Simulation summary

Task: estimate the TASK result for interstitial C near the interface of nitrided SiO2 on 4H-SiC(11-20) (2.3 Å into the 4H-SiC from interface 2, bonded to 1 C + 1 N + 1 Si at charge +2, bonded to 4 Si at charge -1) (remark: one site in one model; one charge is only metastable; the defect moves or rebonds away from this site; its depth differs with its charge; the same calculation in HSE06 missed its lab check).
Answer: transition level above valence band of 4H-SiC (+2/+1) -0.98 eV